Calculated properties

compound; symmetry; system; theory; remark; DOS within ~0.2 eV of EF [states/eV per atom]; spin polarization P close to the Fermi level [%]; highest spin magnetic moment among all atomic sites [μB]
VMnRuZn; F-43m; (110) surface, 4.2-Å-thick slab; r2SCAN; doubtful; 0.585; -31.36; 3.884